Calculated properties

A surface Ru atom (bonded to 9 Ru, and to O and C of the adsorbate; level with the adsorbate-free surface's top heavy atom; one of 3 alike) beside intact adsorbed W(CO)6 on bare Ru(0001) slab (coverage 0.99 per nm²) was studied in r2SCAN on r2SCAN+rVV10 geometries (remark: at best metastable, as a reacted form is lower), where its Bader charge of Ru (ground state) equals 0.17 e, its Bader charge of Ru (with the core hole, counting its charge) equals -0.13 e and its range of the initial-state Ru 3d5/2 shifts over the like atoms (highest less lowest) equals 0.09 eV.
a vacuum-separated HfO2 (111) slab containing 5 cation planes and constructed from the non-centrosymmetric orthorhombic structure (space group Pca2_1) (polar axis c, in-plane lattice relaxed, with areas as cut, bare) was studied in r2SCAN+rVV10 (remark: not checked against measurements), where its mean bond length of O bound to 2 cations (at the polarization's positive face) equals 2.01 Å, its mean Bader charge of O bound to 2 cations (at the polarization's positive face) equals -1.29 e, its mean bond length of O bound to 3 cations (at the polarization's positive face) equals 2.15 Å, its mean Bader charge of O bound to 3 cations (at the polarization's positive face) equals -1.34 e, its mean bond length of O bound to 4 cations (at the polarization's positive face) equals 2.16 Å and its mean Bader charge of O bound to 4 cations (at the polarization's positive face) equals -1.34 e.
Within ωB97M-V//ωB97X-D3(BJ), the gas-phase ligand exchange Rh(CH2CHCHCH2)Cp + AlH3 → RhH(CH2CHCHCH2) + AlH2Cp (remark: not checked against measurements; one step's saddle wasn't found in DFT) is found to have a transition-state enthalpy at 298 K (relative to the separated reactants, singlet path, step 1 of 2) of 17.6 kJ/mol.
Within LC-ωPBE-D3(BJ)/SMD//B3LYP-D4, acid hydrolysis of the Ti–N bond by aqueous H3O⁺ in the Ti(OH)3-NHTi(OH)3 cluster model of an oxidized titanium nitride surface (3 further explicit waters, etchant at 1 mol/L, hydrolysis) (remark: this method missed its lab check; the change with temperature is unreliable; the metal has fewer neighbors than in many solids, so may react far more easily than its film; the metal may hold too few waters; ωB97M-V's barriers on metals are below measured ones; forms with a further bridge, which can be much lower, were left out) is found to have a log10 of the Eyring rate per bond in s⁻¹ (80 °C, 1 mol/L of etchant) of 9.2 and a log10 of the Eyring rate per bond in s⁻¹ (160 °C, 1 mol/L of etchant) of 10.2.
P-doped Ge (Fd-3m, 3.4×10²⁰ cm⁻³, 0.781 at.% substitutional P) (periodic array of neutral dopants, at the undoped r2SCAN lattice, no spin-orbit coupling, conduction band edge taken at L) was studied in TASK on r2SCAN geometries (remark: not checked against measurements; the Fermi level is uncertain; the sampled k-points may miss some valleys), where its Fermi level above the conduction band edge equals 0.279 eV.
w-Al0.75Sc0.25N with 12.5% O on the anion sublattice and 4.17% compensating vacancies on the cation sublattice (stress-free, one quasi-random Al34Sc12N42O6 cell) was studied in PBEsol (remark: the same calculation in r2SCAN+rVV10 missed its lab check), where its optical permittivity perpendicular to c equals 4.93 and its optical permittivity along c equals 5.12.
Within RPBE on rescaled r2SCAN geometries, Mo3Si (Pm-3n) is found to have a bulk density of states at the Fermi level of 0.475 states/(eV atom).
Within r2SCAN ΔSCF on r2SCAN+rVV10 geometries, an N atom (in C8H26N4Sn; bonded to 2 C and Sn; one of 2 alike) of reacted Sn(NMe2)4 (turned into C8H26N4Sn (with H2 from the slab, on O)) on α-quartz SiO2(0001) with 9.7 geminal silanols per nm² (coverage 0.70 per nm²) (remark: not checked against measurements; other products may be lower) is found to have a core-level N 1s binding-energy shift (relative to N bonded to 2 C and Sn in gaseous Sn(NMe2)4) of 0.80 eV, an initial-state part of the N 1s shift (relative to N bonded to 2 C and Sn in gaseous Sn(NMe2)4) of 1.30 eV and a final-state (screening) part of the N 1s shift (relative to N bonded to 2 C and Sn in gaseous Sn(NMe2)4) of -0.50 eV.